Computed values

Within r2SCAN meta-GGA, VGa12Al6 (R-3, rhombohedral) is found to have an occupation n_3d per V atom of 4.3, an EF-referenced center of mass of the occupied V 3d partial DOS of -1.67 eV, an occupation n_4s per Ga atom of 1.1, an EF-referenced center of mass of the occupied Ga 4s partial DOS of -6.03 eV, an occupation n_4p per Ga atom of 2.0 and an EF-referenced center of mass of the occupied Ga 4p partial DOS of -3.91 eV. Within r2SCAN meta-GGA, TiNi6Pd (P4/mmm) is found to have an electric field gradient Vzz at Ti of -1.64 ×10²¹ V/m², an EFG asymmetry parameter η at the Ti site of 0.00, a size of the Ti NMR quadrupolar coupling CQ of 9.78 MHz, a maximum titanium nuclear quadrupole resonance (NQR) frequency of 2.10 MHz, an electric field gradient Vzz at Pd of 0.05 ×10²¹ V/m² and an EFG asymmetry parameter η at the Pd site of 0.00. Within r2SCAN meta-GGA, Nb6Cr5Mn (Immm, orthorhombic) is found to have a mean Bader basin volume V_Bader of Nb of 15.6 Å³, a mean Bader basin volume V_Bader of Cr of 13.9 Å³ and a mean Bader basin volume V_Bader of Mn of 14.9 Å³. Within r2SCAN meta-GGA, PrPd2Si2 (I4/mmm, tetragonal) is found to have an elastic modulus c11 of 212 GPa, an elastic modulus c12 of 70.5 GPa, an elastic modulus c13 of 107 GPa, an elastic modulus c33 of 214 GPa, an elastic modulus c44 of 75.8 GPa and an elastic modulus c66 of 49.7 GPa. Within r2SCAN meta-GGA, La2Ru2Al3 (C2/m) (remark: metallic, and in good metals electrons carry most of the heat) is found to have a B/G of 2.74, a longitudinal wave velocity of 4.67 km s⁻¹, a transverse sound velocity of 2.32 km s⁻¹, a Debye-averaged speed of sound of 2.60 km s⁻¹, a Debye temperature (ΘD) of 281 K and a lower limit of lattice thermal conductivity of 0.68 W/(m K). Within r2SCAN meta-GGA, Hf6NbIr5 (Cmmm) is found to have a Bader partial charge averaged over Hf sites of 1.61 e, a Bader partial charge averaged over Nb sites of -0.30 e and a Bader partial charge averaged over Ir sites of -1.87 e. Within r2SCAN meta-GGA, V6WMo3 (P21/m) is found to have a mean Bader basin volume V_Bader of V of 11.2 Å³, a mean Bader basin volume V_Bader of W of 20.0 Å³ and a mean Bader basin volume V_Bader of Mo of 18.2 Å³. Within r²SCAN+rVV10, Cs2AmO2Cl4 (C2/m) is found to have a volume per atom of 28.3 Å^3/atom.